Simulation summary

[binary-encounter-Bethe (BEB) theory on G0W0 levels//ωB97X-D3(BJ)] gaseous RhMe2, name: dimethylrhodium (remark: not checked against measurements): maximum total EI cross section = 14.7 Å², electron energy at the ionization cross section maximum = 70 eV
[r2SCAN] F_O in amorphous In-Zn oxide (In:Zn = 1:2), O site originally coordinated by two Zn at 1.96 and 2.03 Å and two In at 2.06 and 2.46 Å (remark: a learned potential made the glass; not checked against measurements; one site in one model; one of its charges may have a lower form; in a larger cell the conduction band may take its electrons): (+1/−1) CTL below the CBM = -1.09 eV
[RPBE ΔSCF on r2SCAN+rVV10 geometries] TaN(100) (cubic, clean, distorted), surface Ta atom (bonded to 5 N, and to N of the adsorbate; 0.6 Å below the adsorbate-free surface's top heavy atom; one of 2 alike) beside intact adsorbed SiH2(NHtBu)2, θ = 0.65 nm⁻² (remark: its lab check passed, but had no case like this; the thin slab distorts; the surface is metastable, as it has a lower form; the slab is probably too thin, so it may be 0.4 eV off): Ta 4f7/2 core-level shift with respect to the substrate line = -0.27 eV
[HISS] O vacancy near the interface of orthorhombic HfO2(100) on amorphous SiO2, distance into orthorhombic HfO2 from interface 2: 5.7 Å, site with 3 Hf bonds (remark: one site in one model; shallow levels aren't counted; a nearby site is lower; a lower state of another sort isn't counted): favoured charge state with the Fermi level at the valence band edge of orthorhombic HfO2 = 2 e, favoured charge state with the Fermi level at the conduction band edge of orthorhombic HfO2 = -2 e
[LAK on r2SCAN geometries] InGaZnO4 with an amorphous structure, Ga atom (bonded to 5 O; 2.67 Å from the defect) at interstitial H (charge -1; as a hydroxyl; nearest metals Ga at 2.6 Å, Ga at 2.7 Å, In at 2.9 Å, Ga at 3.0 Å and Ga at 3.4 Å) (remark: such values missed their lab check; a learned potential made the glass; metals trap two of the electrons, and in HSE06 such forms are almost never as stable as charge +1; includes a lasting rearrangement of the glass; the sign means little, as η is near 1): gallium-71 quadrupolar coupling C_Q = -22.5 MHz
[r2SCAN+rVV10] wurtzite AlN with Zn on 4.17% of the cation sites and O on 4.17% of the anion sites, no applied stress, one quasirandom Al46Zn2N46O2 supercell, lowest-energy route found for polarity inversion of 48 f.u., path unconstrained (remark: not checked against measurements): switching barrier Eb = 90.2 meV per formula unit
[RPBE//rev-vdW-DF2] CH3N(CH3)CH2CHN(CH3)CH3(ads) → CH3N(CH3)CH2CH(ads) + N(CH3)2(ads) on mixed-terminated (Co/Si) CoSi2(110) (remark: not checked against measurements): ΔrE for separately adsorbed species = -0.96 eV
[HSE06//r2SCAN+rVV10] Si0.5Ge0.5(100)-p(2×2) buckled dimers + 6.5 H/nm² (adsorbed on the bare surface), surface area of 1.23 nm² per cell (remark: one random arrangement of the alloy; r2SCAN+rVV10 missed its lab check on level shifts): energy of the highest occupied electronic state in the slab's upper half, with the vacuum level at zero = -5.25 eV, vacuum-referenced CBM projected on the upper half of the slab = -3.40 eV
[optB88-vdW//rev-vdW-DF2] SiH3N(CH3)2 adsorbed on Si-terminated PtSi(011) (axes b < a < c) precovered with 3.8 CH3 per nm², 1.58 nm² cell (remark: the same calculation in rev-vdW-DF2 missed its lab check on clean surfaces): adsorption energy (negative values indicate binding) = -1.10 eV, shift in adsorption energy vs. the clean surface (positive if weaker) = 0.33 eV
[PBEsol] polar orthorhombic (Pca21) Hf0.5Zr0.5O2 with Al on 6.25% of the cation sites and Ta on 6.25% of the cation sites, (001) film at 0% biaxial strain, one quasi-random Hf14Zr14Al2Ta2O64 cell, uniform polarization reversal through the tetragonal structure (remark: the same calculation in r2SCAN+rVV10 missed its lab check; the tetragonal structure is distorted; real films switch at far lower fields): Ec,int from the path's maximum slope, forward direction = 10.6 MV/cm, intrinsic Ec from the steepest slope of the path (backward) = 11.0 MV/cm
[ωB97X-D3(BJ)] gas-phase reaction Hf(CH3O)(MeCp)2(CH3) + cyclo[CH2SiH2CH2SiH2] → Hf(CH2SiH2CH2SiH2(cyclo[CHCHCHCHC(CH3)]))(CH3O)(MeCp)(CH3), second reactant: a molecular model of a carbosilane ring of two Si; surface modeled: a low-k organosilicate: distance between the Hf and C atoms of the reacting bond in the first reactant = 2.50 Å, Mayer bond order of the reacting Hf-C bond in the first reactant = 1.63, net charge on the Hf atom in reactant 1 by Hirshfeld partitioning = 0.56 e, Si–C bond length (reacting bond, second reactant) = 1.89 Å, Mayer bond order in reactant 2 of the Si–C bond involved in the reaction = 1.03, second reactant's Hirshfeld charge on the reaction-site silicon atom = 0.34 e
[rev-vdW-DF2] a single O adatom on bare NiSi(010), in the setting Pnma, whose b is the shortest axis (remark: not checked against measurements; probably depends on the cell's size; the thin slab distorts; the surface is metastable, as it has a lower form): Eb of the adatom relative to the free atom (negative = bound) = -6.719 eV
[LDA on rescaled PBEsol geometries] nickel [#225], ledge along [011] on the (100)-oriented surface, no reconstruction, monolayer-high, from the (11 -1 1) vicinal surface with 13.5 Å wide terraces (remark: the same calculation in r2SCAN+rVV10 missed its lab check): step energy per repeat unit along the edge = 219 meV, step line energy = 90.3 meV/Å
[PBEsol] one Ni adatom at the A step of Cu(111), the step with a square microfacet (remark: the same calculation in r2SCAN+rVV10 missed its lab check on barriers): upper-terrace diffusion barrier (hopping) = 0.067 eV, energy barrier for hops parallel to the step, at its lower edge = 0.474 eV, activation energy for hopping down over the step edge, starting at the upper edge = 0.869 eV, Ehrlich–Schwoebel barrier for hopping (step-descent saddle energy minus terrace saddle energy) = 0.781 eV, step-descent barrier by exchange, from the upper step edge = 0.275 eV, ESB for descent by exchange (descent transition state relative to terrace transition state) = 0.186 eV
[RPBE on rescaled rev-vdW-DF2 geometries] F diffusing outward at the Mo(100) surface, most weakly bound atom of a 10.1 atoms/nm² F adlayer (8 per cell), the rest remaining adsorbed, from its most stable site at a depth of 2.15–4.3 Å to its most stable subsurface site within 2.15 Å of the surface (remark: not checked against measurements; not the effective barrier, as the route passes a lower minimum that would trap the atom): energy of the saddle point relative to the starting site, without zero-point energy = 0.03 eV
[HSE06 on r2SCAN geometries] amorphous In-Ga oxide (In:Ga = 3:1), H atom (of a hydroxyl; nearest O at 0.977 and 1.99 Å; its O has Ga at 1.85 Å (which has 4 O), In at 2.27 Å (6 O), In at 2.40 Å (6 O)) at interstitial H (charge -1; as a hydroxyl; nearest metals Ga at 2.3 Å, In at 2.6 Å, In at 2.8 Å, Ga at 3.0 Å and In at 3.3 Å) (remark: such values missed their lab check, which had only other elements; a learned potential made the glass; the structure isn't a minimum in HSE06; it may ionize in a larger cell; metals trap two of the electrons, and in HSE06 such forms are almost never as stable as charge +1; includes a lasting rearrangement of the glass): ²H NMR quadrupolar coupling parameter C_Q = 0.262 MHz, electric field gradient asymmetry parameter = 0.08
[r2SCAN] hydrogen interstitial (H_i) in amorphous Sn-Zn oxide with Sn:Zn = 1:2, EF at the CBM, referenced to ½H2 (remark: a learned potential made the glass; not checked against measurements): σ(E_f) at the most stable site across samples, q = +1 = 0.08 eV, sample-to-sample standard deviation of the defect formation energy at the lowest-energy site (q = -1, only hydride configurations counted at q = -1) = 0.22 eV
[HSE06 ΔSCF on r2SCAN+rVV10 geometries] hydroxylated ZnO(10-10) surface of wurtzite with 3.0 terminal OH, 3.0 bridging OH and 3.0 H2O molecules per nm², Si atom (in Cl3Si; bonded to 3 Cl, and to O of the surface) of the adsorbed product of the step O-H* + SiCl4 → O-SiCl3* + HCl, θ = 0.75 nm⁻² (remark: its lab check passed, but had no case like this; the product may have lower forms): Si 2p3/2 core ionization energy (relative to the vacuum level of the surface with no adsorbate, calibrated using one experimental peak) = 108.00 eV
[r2SCAN] Cl_O in amorphous Ga-Zn oxide (Ga:Zn = 5:1), at an O site with original Ga–O bond lengths of 1.79, 1.88 and 1.91 Å (remark: a learned potential made the glass; not checked against measurements; one site in one model; the ion has left its site, so it's more like an interstitial near a neutral vacancy): (+1/−1) CTL below the CBM = 0.45 eV
[HSE06 on r2SCAN geometries] an extra Co atom in phosphosilicate glass with one P to eight Si, mean over cells' lowest sites (remark: not checked against measurements; the glass is a bond-switching model): (+2/+1) CTL above the VBM = 3.10 eV, (+1/0) CTL above the VBM = 4.20 eV, (0/−1) CTL above the VBM = 5.49 eV
[HSE06] gallium arsenide, Ga-site K (K_Ga) (remark: a charge may not be stable; unreliable, as a larger cell changes the relaxation energy greatly): lattice reorganization energy λ (h⁺ capture, initial q = -2) = 0.36 eV
[r2SCAN] In-Zn-O in the amorphous phase (In:Zn at. ratio 5:1), Zn atom (bonded to 4 O; 2.36 Å from the defect) at two interstitial H from a split H2 (charge 0; as one H on metal and a hydroxyl; the metals nearest to either H are In at 1.8 Å, Zn at 2.3 Å, Zn at 2.4 Å, In at 2.8 Å and In at 2.8 Å) (remark: such values missed their lab check; a learned potential made the glass): ⁶⁷Zn quadrupolar coupling constant C_Q = -28.7 MHz, electric field gradient asymmetry parameter = 0.76
[HSE06] baddeleyite (zirconia), Zr-site Mg next to the O vacancy (Mg_Zr–V_O), charge +1, spin 1/2, on the O site with 3 Zr at a mean 2.09 Å, about C1 symmetry, nucleus: Zr with 7 O at 2.04 to 2.28 Å, 4.64 Å from the atom with the most spin (remark: this charge is never the stable one; the isotropic part is numerically unsure by about 3 MHz; the isotropic part lacks core polarization): A(⁹¹Zr) principal value (smallest in magnitude) = -1.75 MHz, ⁹¹Zr hyperfine interaction tensor eigenvalue of second-largest magnitude = -1.75 MHz, ⁹¹Zr hyperfine interaction tensor eigenvalue of greatest magnitude = -4.88 MHz
[HSE06 on r2SCAN geometries] zinc sulfide [#216], Cu_Zn at the S core of the 30° Shockley partial dislocation, Burgers vector 1/6⟨112⟩, line along ⟨110⟩, glide plane (111), core structure: glide set, unreconstructed, one defect per 15.2 Å of line (remark: the same calculation in r2SCAN missed its lab check in Si; includes the potential of a charged line, which depends on the cell): Eb to the dislocation (Eb > 0 attractive), EF − E_VBM = 1.42 eV = 0.53 eV, Eb to the dislocation (Eb > 0 attractive), EF − E_VBM = 3.14 eV = -0.31 eV
[LAK on r2SCAN geometries] 3C-SiC (space group F-43m) doped with 3.0×10²¹ cm⁻³ Ti occupying 6.25% of the Si sites, neutral dopants in a periodic supercell, undoped r2SCAN lattice parameters, without SOC (remark: not checked against measurements): doped-to-undoped conduction band velocity ratio at the filling level for one electron per dopant, corrected for supercell band folding = 0.76, spectral weight of the unfolded conduction band at the level corresponding to one electron per dopant = 62 %, Ti character of the CB (at EF for 1 e⁻ per dopant) = 42 %, contribution of the replaced host atom to the conduction band before doping, at the Fermi level for one electron per dopant = 4.8 %
[HSE06-D3(BJ)//r2SCAN+rVV10] NH2/NH-terminated β-Si3N4(0001) (6.0 NH2 nm⁻², 6.0 NH nm⁻²), reaction N-H* + Cu(acac)2 → N-Cu(acac)* + Hacac (first ligand exchange), A = 1.50 nm² per surface cell (remark: r2SCAN+rVV10 missed its lab check on barriers; a higher saddle may lie on the way; the saddle covers only a later part of the step; the saddle covers only part of the step): Ea,rev (from adsorbed products) = 0.00 eV
[rev-vdW-DF2] PF/NiAl(100) (Al-terminated) (remark: this method missed its lab check; some starts fell apart, so it may be short-lived): formation energy referenced to gas-phase HF, PH3 and H2 = -2.27 eV
[rev-vdW-DF2] OH adsorbed on the Si-terminated TaSi2(10-12) surface pre-covered by 11.8 O nm⁻², in-plane cell area 1.53 nm² (remark: the surface itself rearranges; the layer rearranges into a lower form than its reference; the layer has a lower arrangement that the search missed): q_ads (Bader) = -0.79 e, adsorption-induced work function change = -0.08 eV, highest harmonic wavenumber of the adsorbate = 3718 cm-1
[ωB97M-V/C-PCM//B3LYP-D4] the aqueous oxidation of the Ge-Si bond of GeH2(OH)-SiH3 (a cluster model of SiGe) by H2O2 with HCl, 3 further explicit waters, etchant at 1 mol/L, its parts already together, multistep oxidation (remark: this method missed its lab check; no saddle was found, so a constrained structure stands in for it): G_rel(TS2) at 25 °C (Ge–Si bond rupture, isolated reactants = 0) = 57.8 kJ mol⁻¹
[HSE06] C replacing O, plus added H, near the interface of an amorphous Al2O3 layer on amorphous InGaZn4O7, at a depth of 6.6 Å in amorphous InGaZn4O7 from interface 1 (remark: one site in one model; the passivant doesn't stay bonded at the defect; its depth differs with its charge): total spin magnetic moment (q = +5) = 0.00 μ_B
[HSE06//r2SCAN+rVV10] 4H-SiC(000-1), with one H on each top C atom, after replacing 9.2 H per nm² by Cl, removal of one surface atom as SiCl4(g), 0.98 nm² cell (remark: not checked against measurements; a rebuilt layer, which a real surface needn't reach; an upper bound; on the hexagonally stacked one of this polytype's two terraces): E_removal (easiest site found, any ligands from the surface) = 6.48 eV
[HSE06] GaAl3P4 [P-43m], Fe on Al's site, an ordered alloy (remark: this method missed its lab check on levels): E_ZPL (electron capture, initial charge 0) = 1.29 eV, dFC (electron capture, initial charge state 0) = 0.13 eV, emission peak energy for radiative electron capture in charge state 0 = 1.16 eV, 300 K emission peak width (FWHM) for capture of a CBM electron by the 0 charge state = 0.19 eV